Calculated properties

Formula & Space group & System & Theory & Remark & Surface formation energy [J m⁻²] \\
\hline
Cs2TeSe2 & Cmc21 & (001) surface & r2SCAN+rVV10 & - & 0.3 \\
Ag2BeGeTe4 & I-4 & (101) surface & r2SCAN+rVV10 & may be polar & 0.5 \\
AgTe4 & C2 & (110) surface & r2SCAN+rVV10 & - & 0.3 \\
Ga3Si6P3N16 & P1 & (110) surface & r2SCAN meta-GGA & may be polar & 2.2 \\
ScCo2In & Fm-3m & (331) surface & r2SCAN meta-GGA & - & 1.8 \\
Cu2Ta4O11 & C2 & (201) surface & r2SCAN+U & - & 1.2 \\
ordered WSe1.5S0.5 & P3m1 & (01-13) surface & r2SCAN+rVV10 & may be polar & 1.2 \\
Ag3CuSi2Te6 & P1 & (-111) surface & r2SCAN+rVV10 & may be polar & 0.4 \\
Ag2CdTiS4 & Pmn21 & (010) surface & r2SCAN+rVV10 & - & 0.3 \\
CsZn2As2 & I4/mmm & (211) surface & r2SCAN meta-GGA & - & 0.4 \\
Cu2Se & P4212 & (001) surface & r2SCAN+rVV10 & - & 0.2 \\
PbS5 & P21/m & (001) surface & r2SCAN+rVV10 & - & 0.1 \\